{"compound": "the reaction CH3C(CH2)C(C)CH2* → CH2C(C)C(CH2)CH2* + H* on Ru(10-15)", "method": "optB88-vdW//rev-vdW-DF2", "remark": "not checked against measurements", "reaction energy (each species adsorbed separately) [eV]": 0.03}
{"compound": "reaction of adsorbed ZnI with adsorbed H to form adsorbed Zn and adsorbed HI on Mo(110)", "method": "optB88-vdW//rev-vdW-DF2", "remark": "this method puts whole depositions too far uphill; a bond is so stretched that an adsorbate may be little more than its pieces", "reaction energy (each species adsorbed separately) [eV]": 2.18}